splitting of surface-bound Si₃H₈ into adsorbed SiH₃SiHSiH₃ and one hydrogen adatom on the silicon-terminated (111) face of NiSi₂ precovered with 15.6 nickel atoms per square nanometer, surface cell area 1.15 nm² / harmonic transition-state theory on optB88-vdW//rev-vdW-DF2 (remark: the same calculation in rev-vdW-DF2 missed its lab check on clean surfaces' barriers; the surface itself rearranges; an adsorbate has partly split; an adsorbed state may be short-lived; the barrier may be far too high, as the path may not begin at the reactant's lowest pose) / log10(k_rev/s⁻¹) at 300 °C, per site at unit coverages 13.1
SiH₂I₂(a) → SiHI₂(a) + H(a) on Ti₅Si₃(0001)-Si/Ti / harmonic transition-state theory on r2SCAN+rVV10//rev-vdW-DF2 (remark: the same calculation in rev-vdW-DF2 missed its lab check on barriers; run without spin, with rev-vdW-DF2's change with spin added; the program warned about an electronic state; the barrier may be too low, as DFT didn't follow the whole path; it probably has a faster way to split) / log10(k_rev/s⁻¹) at 300 °C, per site at unit coverages -3.0 / log10 of the reactive sticking coefficient at 300 °C 0.0
W(CO)₄* dissociation into W(CO)₃* and CO* on W(110) / harmonic transition-state theory on rev-vdW-DF2 (remark: this method missed its lab check on barriers) / log10(k_rev/s⁻¹) at 300 °C, per site at unit coverages 3.6
the reaction HCHO* → CH2* + O* on Ir(111) precovered with 7.8 Cl per nm², 1.03 nm² cell / harmonic transition-state theory on rev-vdW-DF2 (remark: this method missed its lab check on clean surfaces' barriers; the layer rearranges into a higher form than its reference, and a lower one may exist; the barrier may be too high, as the path starts above the reactants' lowest state; the search may have missed a lower arrangement of the layer; a lower path, on which other bonds change too, may exist) / log10(k_rev/s⁻¹) at 300 °C, per site at unit coverages 1.5
SiH₃Cl* → SiH₃* + Cl* on Co/Si-terminated CoSi(100) with 3.4 preadsorbed CO per nm², surface cell area 1.17 nm² / harmonic transition-state theory on optB88-vdW//rev-vdW-DF2 (remark: the same calculation in rev-vdW-DF2 missed its lab check on clean surfaces' barriers; the barrier may be too high, as the path starts above the reactants' lowest state) / log10(k_rev/s⁻¹) at 300 °C, per site at unit coverages 7.7 / log10 of the reactive sticking probability at 300 °C, assuming no blocking by the layer 0.0
surface reaction O₂(ad) → 2 O(ad) on Ru(0001) with coadsorbed CO (5.9 nm⁻²), surface cell area 1.02 nm² / harmonic transition-state theory on RPBE//rev-vdW-DF2 (remark: no saddle, as the path falls straight to the products) / log10(k_rev/s⁻¹) at 300 °C, per site at unit coverages -16.8
the reaction CH3CH2OH* → CH3CHOH* + H* on Rh(111) precovered with 2.5 Me-amd per nm², 1.57 nm² cell, Me-amd: N,N'-dimethylacetamidinate / harmonic transition-state theory on RPBE//rev-vdW-DF2 / log10(k_rev/s⁻¹) at 300 °C, per site at unit coverages 8.2
dissociation of adsorbed SiH₂I₂ into adsorbed SiH₂I and I on Br-covered, Si-terminated tetragonal WSi₂(112) (6.4 Br nm⁻²), surface cell area 1.24 nm² / harmonic transition-state theory on r2SCAN+rVV10//rev-vdW-DF2 (remark: the same calculation in rev-vdW-DF2 missed its lab check on clean surfaces' barriers; the surface itself rearranges; the layer rearranges into a higher form than its reference, and a lower one may exist; the layer has a lower arrangement that the search missed) / log10(k_rev/s⁻¹) at 300 °C, per site at unit coverages -0.9